Calculated properties

| crystal | symmetry | method | energy of formation [eV per atom] | measured |
|---|---|---|---|---|
| L12 GeNi₃ | Pm3̄m | DFT (PBEsol) | -0.35 | formation enthalpy -117 kJ/mol |